r²SCAN+rVV10 gives the etch step (*Ge)GeH2F + H2O(g) → *GeH + GeH2F(OH)(g) (H2O breaking the last Ge-Ge back bond) on H-terminated Ge(111) (one H per surface Ge atom) (A_cell = 1.25 nm²) a zero-point correction to the activation barrier (from the adsorbed state) of -0.08 eV, a zero-point correction to the transition-state energy (relative to the separated reactants) of 0.01 eV, a zero-point correction to the adsorption energy before reaction of 0.08 eV and a zero-point correction to the reaction energy (from the separated reactants to the separated products) of -0.02 eV.

r²SCAN+rVV10 gives the reaction Zr(NEtMe)4 → Zr(NEtMe)3* + NEtMe* (dissociative adsorption) on bare α-Al2O3(0001) (A_cell = 1.37 nm²) a zero-point correction to the activation barrier (from the adsorbed state) of -0.04 eV, a zero-point correction to the transition-state energy (relative to the separated reactants) of 0.01 eV, a zero-point correction to the adsorption energy before reaction of 0.04 eV and a zero-point correction to the reaction energy (from the separated reactants to the product) of 0.00 eV.